zinc-blende SiGe (F-43m), Sn on Ge's site next to a vacancy of Si, an ordered alloy, charge 0, spin 1, about C3v symmetry, nucleus: Si with 4 Ge at 2.40 Å, 6.09 Å from the atom with the most spin, mean of 6 alike by DD-PBE0 on HSE06 geometries (remark: the ground state is unsure; probably depends on the cell's size) → local spin population from Voronoi analysis 0.014 electrons
hafnium zirconate (HfZrO4) (No. 7), W_Hf-La_Zr pair, polar orthorhombic phase, Hf and Zr in alternate (001) planes, charge -1, spin 1, about C1 symmetry, nucleus: Hf with 7 O at 2.05 to 2.24 Å, 3.5 Å from the atom with the most spin by DD-PBE0 on HSE06 geometries → local spin population from Voronoi analysis 0.003 electrons
hafnon (hafnium(IV) silicate), P_Si-La_Hf pair, charge +1, spin 1/2, about C2v symmetry, nucleus: La with 8 O at 2.29 to 2.49 Å, part of the defect, 2.43 Å from the atom with the most spin by DD-PBE0 on HSE06 geometries → local spin population from Voronoi analysis 0.028 electrons
tetragonal SrTiO3 (I4/mcm), Os on Ti's site, charge +2, spin 1, about C1 symmetry, nucleus: Os with 6 O at 1.87 to 1.96 Å, part of the defect and with the most spin by PBEsol on HSE06 geometries (remark: some of the distortion may be the host's own) → local spin population from Voronoi analysis 1.039 electrons
monoclinic HfO2 (P21/c), C on O's site next to Ti on Hf's site, charge +1, spin 1/2, on the O site with 3 Hf at a mean 2.08 Å, about C1 symmetry, nucleus: C with 1 O at 1.39 Å, 1 Ti at 1.96 Å and 2 Hf at 2.36 to 2.68 Å, part of the defect and with the most spin by r²SCAN on HSE06 geometries (remark: this charge is never the stable one) → local spin population from Voronoi analysis 0.598 electrons
rutile tin(IV) oxide (No. 136), Cu_Sn, charge 0, spin 3/2, about C2v symmetry, nucleus: Sn with 6 O at 2.05 to 2.09 Å, 3.15 Å from the atom with the most spin, mean of 2 alike by HSE06 (remark: the ground state is unsure) → local spin population from Voronoi analysis -0.002 electrons, Ns↑ − Ns↓ in the atom's PAW sphere -0.004 electrons, p-projected spin magnetization within the atom's PAW sphere -0.001 electrons, atomic d spin population ρd (PAW sphere) 0.001 electrons
wurtzite gallium mononitride (No. 186), Zn_Ga-Mn_Ga pair, charge -1, spin 2, about Cs symmetry, nucleus: N with 1 Mn at 1.89 Å, 2 Ga at 1.91 Å and 1 Zn at 2.09 Å, 1.89 Å from the atom with the most spin by r²SCAN on HSE06 geometries → local spin population from Voronoi analysis -0.041 electrons
c-elemental silicon, S_Si-Ge_Si pair, charge +1, spin 1/2, about C3v symmetry, nucleus: Si with 4 Si at 2.35 to 2.36 Å, 5.76 Å from the atom with the most spin, mean of 3 alike by r²SCAN on HSE06 geometries → local spin population from Voronoi analysis 0.017 electrons
cubic yttrium(III) oxide, V_Y-Ge_Y pair, charge -1, spin 1/2, on the Y site with 6 O at a mean 2.28 Å and the Y site with 6 O at a mean 2.28 Å, about C1 symmetry, nucleus: Y with 6 O at 2.20 to 2.50 Å, 2.22 Å from the atom with the most spin by PBEsol on HSE06 geometries (remark: this charge is never the stable one) → local spin population from Voronoi analysis -0.009 electrons
beta-trisilicon tetranitride, Bi_Si, charge -2, spin 1/2, about Cs symmetry, nucleus: Bi with 4 N at 2.17 to 2.55 Å, part of the defect and with the most spin by PBEsol on HSE06 geometries → local spin population from Voronoi analysis 0.454 electrons
c-boron nitride, Si_B-C_B pair, charge +1, spin 1/2, about Cs symmetry, nucleus: C with 3 N at 1.45 Å, part of the defect and with the most spin by r²SCAN on HSE06 geometries (remark: this charge is never the stable one) → local spin population from Voronoi analysis 0.619 electrons
4H-carborundum, Be_Si-Al_Si pair, 4H polytype, charge 0, spin 1/2, on the hexagonal site of Si and the quasi-cubic site of Si, about Cs symmetry, nucleus: C with 1 Be at 1.74 Å, 2 Si at 1.85 Å and 1 Al at 2.08 Å, 3.05 Å from the atom with the most spin by DD-PBE0 on HSE06 geometries (remark: the ground state is unsure; may be spin-contaminated) → local spin population from Voronoi analysis -0.052 electrons